Calculated properties

| compound | symmetry | case | method | result |
|---|---|---|---|---|
| monoclinic IrF4 | P2_1/c | - | r2SCAN+rVV10 | first-neighbor distance r(Ir–F) 1.88 angstrom |
| monoclinic AsS2 | P2_1 | (As_S + S_As) defect complex, charge: 0 | r2SCAN+rVV10 | defect formation energy E_form of a closely spaced antisite pair 1.17 eV |
| kesterite Cu2ZnSnSe4 | I-4 | Al on Zn's site | r2SCAN with HSE06 band edges | trap level Et − Ev (0/+1) 0.77 eV; trap depth Ec − Et (0/+1) 0.01 eV |
| monoclinic Na2Te2O5 | C2/c | magnesium dopant on a sodium site, at (0.05, 0.02, 0.41), Wyckoff 8f, defect E_form minimized over allowed chemical potentials | r2SCAN with HSE06 band edges | formation energy (EF = Eg/2) 0.84 eV |